DFT results

When Sr₄Nb₂O₉ [P1] is calculated with DFT (r2SCAN), the electron density of states mass is 1.9 m_e, the effective density of conduction states at 300 K is 6.8e+19 per cm³, the distance to the next conduction band is 0.12 eV, the hole mass is 17 m_e, the hole density of states mass is 9.6 m_e and the effective density of valence states at 300 K is 7.4e+20 per cm³.
We ran r²SCAN+rVV10 on RbSnBr2F [P21/m] and found that its electron density of states mass is 0.68 m_e, its effective density of conduction states at 300 K is 1.4e+19 per cm³, its distance to the next conduction band is 0.31 eV, its hole mass is 1.1 m_e, its hole density of states mass is 1.7 m_e and its effective density of valence states at 300 K is 5.6e+19 per cm³.
When Ac₂FeNpO₈ [P1̄] is calculated with r²SCAN+U, the electron density of states mass is 21 m_e, the effective density of conduction states at 300 K is 2.5e+21 per cm³, the distance to the next conduction band of its spin is 0.51 eV, the distance to the conduction bottom of the other spin is 0.00 eV, the hole mass is 6.8 m_e and the hole density of states mass is 5.9 m_e.
When In₄GeSb₂Te [I4̄2m] is calculated with r²SCAN+rVV10, the electron density of states mass is 0.016 m_e, the effective density of conduction states at 300 K is 5.1e+16 per cm³, the distance to the next conduction band is 1.29 eV, the hole mass is 0.35 m_e, the hole density of states mass is 0.92 m_e and the effective density of valence states at 300 K is 2.2e+19 per cm³.